Calculations on benzene adsorbed on diamond(100)-(2×1), with one H on each dimer atom (non-dissociative adsorption, θ = 0.99 nm⁻²) with r2SCAN+rVV10 yield a surface distortion energy of 0.00 eV, a deformation energy of the adsorbate of 0.00 eV, an interaction energy of adsorbate and substrate frozen in their adsorbed geometries of -0.40 eV and a nonlocal dispersion contribution to the adsorption energy of -0.31 eV.

Calculations on the band of the free O-H stretch of hydrogen-bonded OH2 bonded to Hf (3 modes per cell) on hydroxylated m-HfO2(-111) with 2.3 terminal OH, 2.3 bridging OH and 2.3 adsorbed H2O per nm² (supercell cross-section 1.3 nm²) with GGA-PBEsol (remark: not checked against measurements; rough, from few k-points) yield an integrated IR absorption intensity per cell, summed over both in-plane polarisations of 390 km/mol.

Calculations on O incorporated on the N sublattice in Al7BN8 in Cm, No. 8 (ordered alloy, 2a site coordinated by 1 B and 3 Al at an average distance of 1.83 Å) with r²SCAN (remark: this charge state isn't settled) yield a nearest-neighbour O–Al distance, charge state -1 of 1.81 Å and an off-center displacement of O (charge state -1) of 0.49 Å.

With HSE06 on r2SCAN geometries, we obtain for an O atom (bonded to 2 In and 1 Ga; 3.80 Å from the defect) at an O vacancy holding two H (charge +2; as one H on metal and a hydroxyl; the missing O was bonded to 3 In; nearest metals In at 2.0 Å, In at 2.1 Å, In at 2.3 Å, Zn at 3.1 Å and In at 3.2 Å) in a-InGaZnO4 (remark: such values missed their lab check; a learned potential made the glass) an electric quadrupole coupling constant C_Q of the O-17 nucleus of 5.20 MHz.

With HSE06 on r2SCAN geometries, we obtain for an In atom (bonded to 6 O at 2.08 to 2.32 Å) in amorphous mixed oxide of indium, gallium and zinc in the atomic proportions 3:1:2 (sample 4, generated by quenching, no defect introduced) (remark: such values missed their lab check, which had only other elements; a learned potential made the glass) a nuclear quadrupole interaction constant C_Q(¹¹⁵In) of -158 MHz.

With r2SCAN + T-matrix and Boltzmann transport, we obtain for As incorporated on the O sublattice in bixbyite indium sesquioxide (RTA at 300 K, 1×10²⁰ cm⁻³ defects in the +1 charge state, As displaced from the lattice site on relaxation, without phonon–carrier scattering) (remark: this method missed its lab check on dopants that give free carriers; the defect's scattering is probably a little low) a phonon frequency at 50% cumulative lattice thermal conductivity of 1.2 THz and a phonon mean free path Λ corresponding to a normalized cumulative thermal conductivity of 50% of 180 nm.

With harmonic transition-state theory on r2SCAN+rVV10//rev-vdW-DF2, we obtain for SiCl_ads + H_ads → HCl_ads + Si_ads on nickel-terminated δ-Ni2Si(100) (lattice constants b < a < c) (remark: the same calculation in rev-vdW-DF2 missed its lab check on barriers) a common logarithm of the rate constant of the forward reaction in s⁻¹ per site, at 200 °C and unit coverages of -0.6, a common logarithm of the rate constant of the forward reaction in s⁻¹ per site, at 300 °C and unit coverages of 1.7 and a common logarithm of the rate constant of the forward reaction in s⁻¹ per site, at 400 °C and unit coverages of 3.4.

With transition-state theory with Eckart tunneling on CCSD(T)//ωB97X-D3(BJ), we obtain for the gas-phase reaction Al(CH3)3 + SiH3NHSiH3 → Al(N(SiH3)2)(CH3)2 + CH4 (second reactant: a molecular model of an imide bridge; surface modeled: silicon nitride) (remark: not checked against measurements) a base-10 logarithm of the limiting high-pressure rate constant k∞ in cm³ molecule⁻¹ s⁻¹ at 100 °C of -17.8, a base-10 logarithm of the limiting high-pressure rate constant k∞ in cm³ molecule⁻¹ s⁻¹ at 200 °C of -17.4, a base-10 logarithm of the limiting high-pressure rate constant k∞ in cm³ molecule⁻¹ s⁻¹ at 300 °C of -17.0 and a base-10 logarithm of the limiting high-pressure rate constant k∞ in cm³ molecule⁻¹ s⁻¹ at 400 °C of -16.6.

Calculations on off-center C on Al's site in RuAl in Pm-3m with RPBE + defect scattering theory (remark: not checked against measurements) yield a specific residual resistivity (dilute limit) of 5.24 μΩ cm per at.%.

Calculations on the Σ3 (112)[1-10] symmetric tilt grain boundary in CsCl-type NiAl with interstitial N (0.80 nm² per solute atom) with RPBE (remark: not checked against measurements) yield a segregation energy at the most stable site, relative to an interstitial site in bulk NiAl (negative = favourable) of -0.62 eV.

Calculations on the gas-phase dissociative ionization e⁻ + AsHEt → AsEt⁺ + H + 2 e⁻ with r2SCAN-D4//ωB97X-D3(BJ) (remark: not checked against measurements) yield a thermochemical reaction threshold ΔE(0 K) of 11.42 eV.

Calculations on the second intermediate in the aqueous cleavage of the Si-N bond of SiF3-NHSiH3 (a cluster model of silicon nitride) by water (helped by H2PO4⁻) (3 further explicit waters, etchant at 1 mol/L, associative path; at this point: adduct) with ωB97M-V/SMD//B3LYP-D4 yield a Si-N Wiberg bond order (bond to the leaving group) of 0.46, an IAO-derived charge of the silicon center of 2.00 e, an intrinsic atomic orbital (IAO) charge of the departing nitrogen of -0.95 e and a Si–O Wiberg index for the newly created bond of 0.67.

With harmonic transition-state theory on r2SCAN+rVV10//rev-vdW-DF2, we obtain for the reaction Al(CH3)3Cl* + MoCl4* → Al(CH3)2Cl* + Mo(CH3)Cl4* on Mo(321) (remark: the same calculation in rev-vdW-DF2 missed its lab check on barriers; the barrier may be far too high, as the path may not begin at the reactant's lowest pose; only an estimate, as no saddle converged; further bonds break past the saddle) a common logarithm of the rate constant of the forward reaction in s⁻¹ per site, at 200 °C and unit coverages of -2.2, a common logarithm of the rate constant of the forward reaction in s⁻¹ per site, at 300 °C and unit coverages of 0.4, a common logarithm of the rate constant of the forward reaction in s⁻¹ per site, at 400 °C and unit coverages of 2.2 and a common logarithm of the rate constant of the back reaction in s⁻¹ per site, at 300 °C and unit coverages of -0.1.

With r2SCAN-D4//PBE0-D3(BJ), we obtain for the gas-phase reaction Pd(PMe3)4 → Pd(PMe3)3 + PMe3 (remark: not checked against measurements) a bond dissociation enthalpy at 298 K of 86.1 kJ mol⁻¹.

With HSE06, we obtain for a substitutional Cr atom in elemental silicon (net magnetization 2 μB (q = 0), 3 μB (q = -1)) (remark: may be a broken-symmetry spin state; from an extrapolated curve; such barriers missed their lab check, and real ones can be far lower) a classical electron capture barrier at charge 0 from the configuration coordinate diagram of 0.03 eV.

Calculations on the Σ11 (554)/(-1-18)[1-10] asymmetric tilt grain boundary in bcc W with RPBE (remark: the same calculation in r2SCAN missed its lab check) yield an interfacial energy of the grain boundary of 2.527 J/m².

With PW6B95-D3(BJ)//ωB97X-D3(BJ), we obtain for the gas-phase reaction CoCp2 + Si(OH)(NH2)3 → Co(OSi(NH2)3)Cp + CpH (second reactant: a molecular model of a silanol on nitride; surface modeled: silicon nitride) (remark: not checked against measurements; another of the model's groups binds in the highest saddle, which may lie too low; part of the path wasn't followed, so the barrier may be higher) a H(TS) − H(separated reactants) at 298 K on the doublet (S = 1/2) surface of 96.6 kJ mol⁻¹.

Calculations on the ligand transfer F* + CCl4 → Cl* + CFCl3, which hands Cl to a top Al atom (originally bonded to 3 O and 3 F) on fluorinated α-Al2O3(0001) with 15.3 F/nm² (1.37 nm^2 surface supercell) with rev-vdW-DF2//r2SCAN+rVV10 (remark: not checked against measurements; a surface atom is also pulled from its site; the product has a lower form) yield a ΔE (separated reactants → separated products) of 2.33 eV and a desorption energy of the product molecule of 0.28 eV.

Calculations on the etch step (*N)2(*NH)Si(OH) + HF(g) → (*N)(*NH)SiF(OH) + *NH (HF breaking the Si-N back bond (to *N)) on β-Si3N4(0001) with 6.0 NH2 and 6.0 NH per nm² (1.50 nm² cell) with rev-vdW-DF2//r2SCAN+rVV10 (remark: not checked against measurements) yield an adsorption energy ΔE_ads of the unreacted species (more negative = more strongly bound) of -0.68 eV, a product energy relative to the separated reactants of 0.18 eV and a net energy change from non-interacting reactants to product at the preferred site among those tested of 0.01 eV.

With r²SCAN, we obtain for Cl at the Σ9 (114)[1-10] symmetric tilt grain boundary in fcc Cu (substituting for Cu 3.6 Å from the boundary plane, one solute atom per 1.08 nm²) (remark: this method missed its lab check) a dopant or impurity segregation energy, bulk Cu substitutional site as zero (negative if trapped) of -0.36 eV.

With r2SCAN-D4//ωB97X-D3(BJ), we obtain for the gas-phase dissociative ionization e⁻ + AlMe2(dmp) → AlMe2 + dmp⁺ (rearranged) + 2 e⁻ (dmp: 3-dimethylaminopropyl) (remark: not checked against measurements) a thermochemical reaction threshold ΔE(0 K) of 9.21 eV.

Calculations on the loss of fluorine from Al(N(CH3)2)3F* to form Al(N(CH3)2)3* and F* on aluminum-terminated Al3Ta(110) with harmonic transition-state theory on RPBE//rev-vdW-DF2 yield a log10 of the forward rate constant in s⁻¹ at 200 °C of 9.9, a log10 of the forward rate constant in s⁻¹ at 300 °C of 10.7, a log10 of the forward rate constant in s⁻¹ at 400 °C of 11.2 and a common logarithm of the rate constant of the back reaction in s⁻¹ per site, at 300 °C and unit coverages of 6.8.

With r2SCAN+SOC + Boltzmann transport with a constant mean free path, we obtain for AlAu4 in P213, No. 198 (r2SCAN-optimized geometry) (remark: not checked against measurements) an orbital MR (B ⊥ I, Bλ = 100 T nm, three-axis average) of 4.6 %, an orbital MR (B ⊥ I, Bλ = 1000 T nm, three-axis average) of 100 %, an orbital LMR at B × MFP = 100 T nm (mean of three axes) of 2.0 % and an orbital LMR at B × MFP = 1000 T nm (mean of three axes) of 24 %.

Calculations on the gas-phase dissociative ionization e⁻ + GeMe2Cl → GeMeCl⁺ + CH3 + 2 e⁻ with B2GP-PLYP-D3(BJ)//ωB97X-D3(BJ) (remark: not checked against measurements) yield a thermochemical reaction threshold ΔE(0 K) of 10.44 eV.

Calculations on La in place of Hf at the 180° domain wall on (010) in polar orthorhombic (Pca21) HfO2 (with the tetragonal pattern kept and the polar layers in register, charge -1, defect at (0, 0, 0) of the non-polar parent's cell, one defect per 106 Å² of wall) with HSE06 on r2SCAN+rVV10 geometries (remark: not checked against measurements; uncorrected for its images' field, which can attract the wall) yield a defect–domain-wall binding energy (positive = attractive) of 0.197 eV and an absolute value of the defect energy difference between the two domains of 0.004 eV.

Calculations on the reaction Ta(N(CH3)2)2N* + H* → Ta(N(CH3)2)N* + HN(CH3)2* on N-terminated ε-TaN(10-11) with optB88-vdW//rev-vdW-DF2 (remark: this method puts whole depositions too far uphill) yield a surface reaction energy ΔE, each adsorbate in its own cell of 1.33 eV.

Calculations on the etch step (*O)2Si(OH)2 + SF4(g) → (*O)2SiF(OH) + SF3(OH)(g) (SF4 replacing OH) on OH-covered SiO2 (0001) surface (α-quartz model) with 9.7 silanediol-type hydroxyls per nm², counted as OH (1.44 nm^2 surface supercell) with ωB97M-V//r2SCAN+rVV10 with a CCSD(T) cluster correction (remark: not checked against measurements) yield an adsorption energy E_ads prior to reaction, with negative values for exothermic adsorption of -0.28 eV, a ΔE (separated reactants → separated products) of -0.34 eV, a reaction energy to the adsorbed products, referenced to the separated reactants, excluding desorption of -0.28 eV and a desorption energy of the product molecule of -0.06 eV.

Calculations on H at an interstitial site in 4H-carborundum (net spin moment: 1 μB for charge 0, 0 μB for charge -1, metastable defect configuration for charge -1) with HISS (remark: one charge is never the lowest (negative U); from an extrapolated curve; such barriers missed their lab check, and real ones can be far lower) yield a classical h⁺ capture barrier (CCD curve crossing, q_initial = -1) of 0.29 eV.

Calculations on Ti migration by the vacancy mechanism in CuAl2 in I4/mcm (on Al's site, paired with a vacancy of Al, rich limits set by the pure elements or spontaneous vacancies, ignoring other compounds) with r²SCAN (remark: this method missed its lab check; diffusion in real samples may be far faster) yield an Ea for diffusion, equilibrium cv, Cu-rich of 1.74 eV and an Ea for diffusion, equilibrium cv, Al-rich of 1.98 eV.

With GGA-PBEsol, we obtain for MgO (rock salt) (film orientation: (111), biaxial strain: +2%, SG: R-3m, axes: pseudocubic, a ≤ b ≤ c) (remark: the same calculation in PBEsol on the r2SCAN+rVV10 structure missed its lab check) a high-frequency dielectric constant along a of 3.22, a high-frequency dielectric constant along b of 3.22 and a c-axis electronic dielectric constant of 3.22.

With LDA, we obtain for P21/c ZrO2 with 6.25% Y on the cation sublattice, 1.56% compensating vacancies on the O sublattice and sequential dopant filling of adjacent (010) cation planes (indexed in the polar cell) (no applied stress or strain, modeled with a Zr30Y2O63 cell) (remark: not checked against measurements) a smallest pseudocubic lattice constant of 5.107 Å, a length of the middle pseudocubic axis of 5.189 Å and a longest pseudocubic lattice constant of 5.259 Å.

With r2SCAN+rVV10, we obtain for polar orthorhombic (Pca21) ZrO2 with Ti on 12.5% of the cation sites ((111) film at 0% biaxial strain, one quasi-random Zr28Ti4O64 cell, single domain, axis 1 the long one and 3 along the polarization as counted from fluorite) a clamped-ion term e33^(0) of 0.67 C/m2, an internal-strain part of the piezoelectric stress constant e33 of -3.56 C/m2 and an elastic stiffness coefficient C33, clamped-ion contribution of 430 GPa.